formula  symmetry  case  functional  remark  result
amorphous gallium-zinc oxide (1:2 Ga:Zn)  -  Zn atom (bonded to 4 O; 3.54 Å from the defect) at an O vacancy (charge +2; the missing O was bonded to 1 Ga and 3 Zn; nearest metals Ga at 1.8 Å, Zn at 2.2 Å, Zn at 2.3 Å, Zn at 2.3 Å and Zn at 3.1 Å)  HSE06 on r²SCAN geometries  such values missed their lab check; a learned potential made the glass  ⁶⁷Zn NMR quadrupolar coupling parameter C_Q -29.1 MHz
Al(Me-amd)(CH3)2 adsorbed on Ni(111)  -  Me-amd: N,N'-dimethylacetamidinate  rev-vdW-DF2  this method missed its lab check on binding energies  harmonic Gibbs free energy of adsorption at 10 Pa and 200 °C -0.16 eV; harmonic Gibbs free energy of adsorption at 10 Pa and 300 °C 0.18 eV
pristine (111) facet of Al  -  ordered monolayer of the phosphonic acid C8H19O3P (R-PO(OH)2 → RPO3H* + ½ H2, R = octyl), surface density 4.15 molecules per nm², 2 in each cell  rev-vdW-DF2  not checked against measurements  work function Φ of the uncoated substrate 4.23 eV
BP (F-43m) with Sn on 3.12% of the B sites (1.3×10²¹ cm⁻³)  -  periodic array of neutral dopants, at the undoped r2SCAN lattice, no spin-orbit coupling  HSE06 on r²SCAN geometries  not checked against measurements  Fermi level position with respect to the conduction band edge (EF − Ec) 0.275 eV
diamond cubic Si  -  pair made of substitutional Sb and substitutional Au, most stable configuration of each charge state  DD-r²SCAN  -  relaxation volume in charge state -1 with the Fermi level at the valence band maximum 14.9 Å³; V_rel (q = -1, EF = CBM) 17.6 Å³; (dE_f/dε_∥)_min over orientations, (001) biaxial strain, tension positive, q = -1, EF = E_VBM -159 meV/%; maximum dE_f/dε over defect orientations for biaxial tensile strain in the (001) plane, q = -1, EF at the VBM -95 meV/%; strain sensitivity of the defect formation energy under [110] uniaxial tensile stress, signed minimum over orientations (q = -1, Fermi level at VBM) -97 meV/%; upper limit over orientations of the formation energy vs. tensile strain slope, uniaxial stress along [110], charge -1, Fermi energy at the valence band edge -19 meV/%
amorphous indium-zinc oxide (2:1 In:Zn)  -  O atom (bonded to 3 In and 1 Zn; 3.97 Å from the defect) at interstitial H (charge -1; as H on metal; nearest metals Zn at 1.8 Å, In at 1.9 Å, Zn at 2.3 Å, Zn at 2.9 Å and In at 3.5 Å)  r²SCAN  such values missed their lab check; a learned potential made the glass; usually not the lowest form at this charge  ¹⁷O quadrupolar coupling constant C_Q 2.38 MHz; EFG asymmetry parameter η 0.62
rearranged a-Si3N4 with F and NH, loaded with 6.9 adsorbed HF per nm²  -  removal of one surface atom as NH3(g), cell area 1.16 nm²  rev-vdW-DF2//r²SCAN+rVV10  not checked against measurements; a rebuilt layer, which a real surface needn't reach; an upper bound; one patch of a glass that a learned potential made  lowest-energy removal cost among the sites examined, any ligands taken off the surface 0.50 eV
gaseous BH3(PMe3)  -  name: trihydrido(trimethylphosphine)boron  binary-encounter-Bethe (BEB) theory on Hartree-Fock orbitals with an ωB97M-V threshold  this method missed its lab check  maximum of the total ionization cross section σ_ion(E) for electron collisions 15.0 Å²
Cu  #225  ordered alloy formed by replacing 1 out of every 16 Cu atoms with As, neutral Cu15As cell of space group Im-3m, uniaxial tension along [110], other stress components relaxed  r²SCAN  -  strain energy at 10% tensile strain 24.9 meV per atom
gas-phase ligand exchange NiCl2 + Si(CH3)3(N(CH3)2) → Ni(N(CH3)2)Cl + SiCl(CH3)3  -  -  ωB97X-D3(BJ)  -  Ni-N distance (new bond, first product) 1.77 Å; BO_Mayer(Ni–N) of the new bond in product 1 1.07; charge on Ni in the first product from Hirshfeld population analysis 0.34 e; length of the newly formed Si–Cl bond in the second product 2.08 Å; Mayer bond order (MBO) of the newly formed Si–Cl bond in the second product 1.09; Hirshfeld partial charge q(Si) in the second product 0.39 e
dissociation of adsorbed CH3CHI into adsorbed CH2CHI and H on Pt(111)  -  -  r²SCAN+rVV10//rev-vdW-DF2  the same calculation in rev-vdW-DF2 missed its lab check  barrier height from the adsorbed reactant to the transition state 0.94 eV
cubic ordered In0.25Al0.75As  #215  interstitial Si atom, alloy with ordered site occupancies  r²SCAN  -  nearest-neighbour Si–Al distance, charge state +2 2.65 Å; nearest-neighbour Si–Al distance, charge state 0 2.31 Å; nearest-neighbour Si–Al distance, charge state -2 2.35 Å